First-principles data

At the LAK on r2SCAN geometries level, a Ga atom (bonded to 4 O; 3.09 Å from the defect) at interstitial H (charge -1; as H on metal; nearest metals Zn at 1.6 Å, Zn at 1.8 Å, In at 2.6 Å, Ga at 3.1 Å and Ga at 3.4 Å) in amorphous In-Ga-Zn oxide (In:Ga:Zn = 2:3:1) (remark: such values missed their lab check; a learned potential made the glass; usually not the lowest form at this charge; includes a lasting rearrangement of the glass) shows a ⁷¹Ga quadrupolar coupling constant C_Q of 19.1 MHz.
At the r2SCAN on r2SCAN+rVV10 geometries level, an O atom (in C4FeO4; bonded to C; 2.7 Å above the adsorbate-free surface's top heavy atom; one of 2 alike) of the adsorbed product of the step Fe(CO)5 → Fe(CO)4* + CO on hydroxylated alpha-phase Al2O3 (0001) with 15.3 × 10¹⁴ bridging OH groups per cm² (at a coverage of 0.73/nm²) (remark: the product may have lower forms) shows a ground-state QTAIM charge of O of -1.15 e and a highest minus lowest initial-state O 1s core-level shift (CLS) among like atoms of 0.06 eV.
According to r2SCAN, diffusion of the pair of substitutional Ta and a vacancy on Si sites along the (112)[1-10] symmetric tilt grain boundary in C11b WSi2 (remark: not checked against measurements; may depend on the cell's width) has an energy barrier to migration along [1-10] of 3.34 eV, a lowest-direction migration energy relative to bulk of 1.92 eV and a migration barrier in the easiest direction minus the bulk's, plus the segregation energy of -0.91 eV.
According to r2SCAN, SiGe:S (F-43m, [S] = 1.5×10²¹ cm⁻³, 6.25% of the Si sublattice) (ordered alloy, neutral dopants in a periodic supercell, undoped r2SCAN lattice parameters, -43m site symmetry, without SOC) (remark: not checked against measurements; another form is close in energy, and other methods may prefer it; its carriers are neither clearly free nor bound) has an energy of the L-point electron valley measured from the conduction-band edge, without doping of 0.421 eV.
According to HSE06, a Cl atom occupying an O lattice site in cubic Y2O3 [Ia-3, cubic] (charge -1, spin 1, about C1 symmetry, nucleus: Cl with 4 Y at 2.54 to 2.75 Å and 2 O at 2.90 Å, part of the defect, 2.66 Å from the atom with the most spin) (remark: the isotropic part lacks core polarization; in a test radical the isotropic part was over 25% off the all-electron value) has an a_iso(³⁵Cl) of 6.26 MHz and an anisotropic ³⁵Cl hyperfine parameter b (A∥ = a + 2b) of 0.36 MHz.
At the r2SCAN level, a Ga atom (bonded to 4 O; 2.91 Å from the defect) at an O vacancy with one H 2.1 Å away (charge -1; as H on metal; the missing O was bonded to 2 In and 1 Ga; the metals nearest to the vacant site are Ga at 1.6 Å, In at 2.0 Å, In at 2.2 Å, In at 3.7 Å and Ga at 3.7 Å) in amorphous In-Ga oxide (In:Ga = 1:1) (remark: not checked against measurements; a learned potential made the glass; it may ionize in a larger cell; metals trap two of the electrons, and in HSE06 such forms are almost never as stable as charge +1; without the cell's charged background, about 0.2 eV higher per unit of positive charge; with the core hole its sign may differ) shows an initial-state Ga 1s core-level binding energy shift relative to the Ga average in the defect-free film of 0.27 eV and a Ga 1s binding energy shift without final-state effects, relative to the same atom in the absence of the defect of 0.06 eV.
At the ωB97X-D3(BJ) level, gaseous Rh(NH2)2F4 shows a magnitude of the dipole moment of 0.00 D.
According to r2SCAN on HSE06 geometries, a Ge atom occupying a Zr lattice site complexed with a Sc atom occupying a Zr lattice site in baddeleyite (ZrO2) (charge 0, spin 1/2, about C1 symmetry, nucleus: Sc with 6 O at 2.05 to 2.28 Å, part of the defect, 2.85 Å from the atom with the most spin) (remark: not checked against measurements; a lower, rearranged state exists) has a scandium-45 quadrupole coupling constant (QCC) of -31.4 MHz.
At the r2SCAN level, Li on Ga's site next to Si on Ga's site in wurtzite GaN [P63mc] (charge 0, Cs symmetry, local vibrational mode: the 8th highest of 11, mostly of atoms other than the defect's Si and Li, in a phonon gap) shows a mode kinetic energy fraction on N at 2.29 Å from the defect's Li of 0.65, a kinetic energy fraction of the mode localized on a Ga atom near the defect of 0.06 and a fraction of the mode's kinetic energy localized on the defect's Si atom of 0.03.
According to r2SCAN+rVV10, a Si atom (in H3OSi; bonded to 2 H and O, and to 2 O of the surface) of the adsorbed product of the step O-SiH2(NEt2)* + H2O → O-SiH2(OH)* + HNEt2 (earlier: SiH2(NEt2)2 binds at O-H and loses NEt2 as HNEt2) on HfO2(-111) (monoclinic, hydroxylated, 2.3 terminal OH nm⁻² + 2.3 bridging OH nm⁻²) (at a coverage of 0.76/nm²) (remark: the product may have lower forms) has a min. Si-H bond distance of 1.49 Å, a Si-H bond length (max) of 1.65 Å, a Si-O bond distance of 1.75 Å, a min. Si-O bond length (to surface) of 1.64 Å, a longest Si–O(surf) bond length of 1.76 Å and a Δz above the uppermost heavy atom of the adsorbate-free surface of 0.3 Å.
According to r2SCAN molecular dynamics, one impact of a neutral 25 eV Ar atom on bare silicon (100) with p(2×2) dimer buckling (impact at θi = 75°, aimed 0.90 Å off the topmost Si and 1.96 Å off Si lying 0.7 Å below the top, slab held at 0 K, depths counted downward from the highest host atom, negative above it) (remark: one trajectory, not a mean) has an instantaneous depth of the bombarding particle 152.1 fs into the trajectory of -3.18 Å.
At the r2SCAN level, a Se atom occupying an O lattice site in monoclinic Ga2O3 (on O bonded to 3 Ga at 1.91 Å on average, magnetization 0 μB per cell at charge +4 and 1 μB per cell at charge +3, not the lowest-energy form at charge +4) (remark: it has rearranged away from the named sites; one charge is never the lowest (negative U); an unsure charge correction; from an extrapolated curve; such barriers missed their lab check, and real ones can be far lower) shows a classical e⁻ capture barrier (CCD curve crossing, q_initial = +4) of 0.10 eV and a Marcus activation energy for electron capture by the defect in charge state +4 of 0.05 eV.
According to r2SCAN, a Si-on-C antisite complexed with a vanadium atom occupying a Si lattice site in 4H-SiC (4H phase, q = +3, C lattice site with 4 C–Si distances of 1.88–1.90 Å) has a Si Bader charge averaged over 3 atoms located 2.0 Å from the center of the defect of 2.09 e, a C Bader charge averaged over 2 atoms located 2.5 Å from the center of the defect of -2.58 e, a C Bader charge averaged over 2 atoms located 2.6 Å from the center of the defect of -2.62 e, a Bader atomic charge at a single Si site (distance to defect centre: 2.8 Å) of 2.34 e, a Si Bader charge averaged over 2 atoms located 3.0 Å from the center of the defect of 2.67 e and a Bader atomic charge at a single Si site (distance to defect centre: 3.1 Å) of 2.70 e.
According to r2SCAN, a Ga atom (bonded to 5 O; 3.25 Å from the defect) at interstitial H (charge -1; as H on metal; nearest metals Ga at 1.6 Å, Zn at 2.2 Å, Zn at 2.6 Å, Ga at 3.1 Å and Ga at 3.2 Å) in amorphous indium gallium zinc oxide with an atomic ratio of In:Ga:Zn = 1:2:1 (remark: not checked against measurements; a learned potential made the glass; usually not the lowest form at this charge; includes a lasting rearrangement of the glass; without the cell's charged background, about 0.2 eV higher per unit of positive charge; with the core hole its sign may differ) has an initial-state Ga 1s core-level binding energy shift relative to the Ga average in the defect-free film of -0.28 eV and a Ga 1s binding energy shift without final-state effects, relative to the same atom in the absence of the defect of -0.36 eV.
According to r2SCAN, polar orthorhombic (Pca21) HfO2 with C on 3.12% of the anion sites and compensating vacancies on 3.12% of the O sites (stress-free, Hf32C2O60 cell) (remark: not checked against measurements) has an a lattice parameter of 5.240 Å, a cell parameter b of 5.000 Å and a unit-cell parameter c of 5.091 Å.
According to r2SCAN+rVV10//rev-vdW-DF2, the surface reaction CHCHCHCHCCH(ads) + O(ads) → CHCHCCHCCH(ads) + OH(ads) on Ir(100) (remark: not checked against measurements) has a reaction energy with each species adsorbed separately of -0.21 eV.